{"formula": "F4 La1 Tl1", "sg": "No. 123", "xc": "TM", "volume [Å³ per atom]": 18.1}
{"formula": "Ag1 In2 Ni1 Pd1", "sg": "No. 156", "case": "at 8 GPa", "xc": "GGA-PBEsol", "volume [Å³ per atom]": 16.7}